With hybrid DFT (HSE06), we obtain for a cobalt-on-aluminum substitution in Al<sub>3</sub>As<sub>4</sub>In in P-43m (alloy with ordered site occupancies) a distance from the Co atom to its nearest neighbour, As (charge +1) of 2.43 Å, a displacement of the Co atom from the lattice site (charge +1) of 0.00 Å, a distance from the Co atom to its nearest neighbour, As (charge 0) of 2.44 Å, a displacement of the Co atom from the lattice site (charge 0) of 0.00 Å, a distance from the Co atom to its nearest neighbour, As (charge -1) of 2.45 Å and a displacement of the Co atom from the lattice site (charge -1) of 0.00 Å.